First-principles data

With LDA, we obtain for a nitrogen dopant on a carbon site (NC) in Nb2AuC (space group P63/mmc) (1 in 8) an electronic DOS in a window of about ±0.4 eV centered on the Fermi energy of 0.542 states/eV per atom. With HSEsol, we obtain for an ordered Sn0.8Ge0.2Te(100) slab (space group I4) (14.7 Å film) (remark: doubtful: the k-mesh, or the interpolation on it, may be too coarse) a theoretical E_g (direct) of 0.854 eV. Calculations on an iron dopant on a silicon site (FeSi) in C40 chromium disilicide (space group P6222) (1 in 18) with rev-vdW-DF2 (remark: doubtful: it includes the strain energy of another functional's geometry) yield a substitution energy E_sub of 1.05 eV. Calculations on a (001) film of MoIrAl (about 11 Å thick ({10-10} on the underlying hexagonal axes), with Cu for the outermost Al) with PBEsol yield a vacuum work function of 5.28 eV.